monoclinic ZrHfCa2P4 (P2/m) by r²SCAN -> elastic Debye temperature θD 429.1 K
monoclinic CdSnGeZnO4 (Pm) by optB86b-vdW -> computed lowest direct bandgap 0.734 eV
tetragonal ordered Mg0.5Zn0.5Sc (P4mm) by WC -> density of states within about 0.2 eV of the Fermi energy 1.115 states/eV per atom, avg. Fermi velocity vF 2.826 10⁵ m/s
trigonal IrKS2 (P-3m1) by r²SCAN -> E_f -0.87 eV per atom